DFT results

Compound, Symmetry, System, Functional, Remark, Energy of substitution [eV]
Hf3Ge2, P4/mbm, "Re substituting for Ge, 1 in 12", rev-vdW-DF2, doubtful: it includes the strain energy of another functional's geometry, 1.83
double perovskite Sr2AlTaO6, Fm-3m, "Mn substituting for Al, 1 in 4", DFT-LDA, doubtful: it includes the strain energy of another functional's geometry, 4.63
ilmenite ZnSnO3, -, "molybdenum atom occupying a zinc lattice site (MoZn), 1 in 8", r²SCAN, -, 1.46
Pd5Ag7Sn3Sb, "Pm, monoclinic", "zinc atom occupying a silver lattice site (ZnAg) (site 6 of 7), 1 in 14", r2SCAN+SOC, doubtful: it includes the strain energy of another functional's geometry, -0.26
CrPd3Au2, P2/m, "Ag substituting for Pd (next to 6 Au, 2 Cr and 4 Pd), 1 in 12", DFT-LDA, doubtful: it includes the strain energy of another functional's geometry, 0.23
ordered SiS1.5Se0.5, "Cm, monoclinic", "chlorine atom occupying a sulfur lattice site (ClS) (site 2 of 3), 1 in 24", DFT-LDA, doubtful: it includes the strain energy of another functional's geometry, 1.47
Ru5Pt4, "I4/mmm, tetragonal", "copper atom occupying a platinum lattice site (CuPt), 1 in 12", r2SCAN+rVV10, doubtful: it includes the strain energy of another functional's geometry, 0.80
CaCdPH, P63mc, "Lu substituting for Ca, 1 in 8", MS-B86bl, doubtful, 1.15
chalcopyrite MgSiP2, -, "rhodium atom occupying a magnesium lattice site (RhMg), 1 in 16", r²SCAN, -, 1.92
Fe6BGe2, "P-62m, hexagonal", "antimony atom occupying a germanium lattice site (SbGe), 1 in 6", GGA-PBEsol, -, 1.38
Mg4RhGa, "I4/mcm, tetragonal", "lead atom occupying a gallium lattice site (PbGa), 1 in 4", AM05, doubtful: it includes the strain energy of another functional's geometry, 0.72
Au3Cu, Pm-3m, "V substituting for Au, 1 in 24", r2SCAN+rVV10, doubtful: it includes the strain energy of another functional's geometry, 0.06
Hf2TaS4Te2, "P3m1, trigonal", "antimony atom occupying a tellurium lattice site (SbTe) (next to 3 Ta), 1 in 8", PET-OMAD-S (machine-learned potential), doubtful: it includes the strain energy of another functional's geometry, 0.82
ordered InP0.4Sb0.6, "Cm, monoclinic", "tin atom occupying an indium lattice site (SnIn) (site 3 of 5), 1 in 15", GGA-PBEsol, doubtful, 0.67
calcium titanate-type MgAl2O4, -, "antimony atom occupying an aluminum lattice site (SbAl), 1 in 12", HSE, -, 8.52
spinel Ni2GeO4, -, "selenium atom occupying a germanium lattice site (SeGe), 1 in 8", r²SCAN, -, 5.17
La2CoGe2, "C2/m, monoclinic", "yttrium atom occupying a lanthanum lattice site (YLa) (11-fold site), 1 in 12", HSE, -, 0.16
Na2InBiI6, "R3, rhombohedral", "hafnium atom occupying a bismuth lattice site (HfBi), 1 in 4", DFT-LDA, doubtful: it includes the strain energy of another functional's geometry, -1.00
CaRu4Sn6, "I-42m, tetragonal", "bismuth atom occupying a tin lattice site (BiSn) (site 1 of 2), 1 in 18", HSE, -, 0.21
ScZrTe, P4/nmm, "Hf substituting for Sc, 1 in 8", GGA-PBEsol, -, 0.98
rock-salt InAs, Fm-3m, "Sc substituting for In, 1 in 16", r2SCAN-L, doubtful: it includes the strain energy of another functional's geometry, -2.10
MgB7, "Imma, orthorhombic", "yttrium atom occupying a magnesium lattice site (YMg) (12-fold site), 1 in 4", r²SCAN, -, 1.18
B11 TiAu, -, "cadmium atom occupying a gold lattice site (CdAu), 1 in 16", MS0, doubtful: it includes the strain energy of another functional's geometry, 0.93
WC-type MoC, -, "tantalum atom occupying a molybdenum lattice site (TaMo), 1 in 18", SOGGA, doubtful: it includes the strain energy of another functional's geometry, -0.09
InAsS, "P21/m, monoclinic", "tellurium atom occupying an arsenic lattice site (TeAs), 1 in 8", DFT-LDA, doubtful: it includes the strain energy of another functional's geometry, 0.12
Au4Ag3Bi, "Pmma, orthorhombic", "cadmium atom occupying a gold lattice site (CdAu) (site 1 of 2), 1 in 16", HSE, -, -0.13
BiRhF6, "R-3, rhombohedral", "hafnium atom occupying a bismuth lattice site (HfBi), 1 in 4", DFT-LDA, doubtful: it includes the strain energy of another functional's geometry, -5.52
In3AlAs2Sb2, Pmm2, "Se substituting for As (next to 4 In), 1 in 8", DFT-LDA, doubtful: it includes the strain energy of another functional's geometry, -0.04
Y5Zr3N8, "R-3m, rhombohedral", "bismuth atom occupying a zirconium lattice site (BiZr), 1 in 6", OFR2, doubtful: it includes the strain energy of another functional's geometry, 6.06
MnIr7, "I4/mmm, tetragonal", "vanadium atom occupying a manganese lattice site, 1 in 4", GGA-PBEsol, -, -1.40
TeSe2, -, "gallium atom occupying a tellurium lattice site (GaTe) in a sheet, 1 in 16", r²SCAN, -, -0.97
V2CoPd, "P4/mmm, tetragonal", "silver atom occupying a palladium lattice site (Ag(Pd)), 1 in 8", MACE-MPA-0 (machine-learned potential), -, 1.31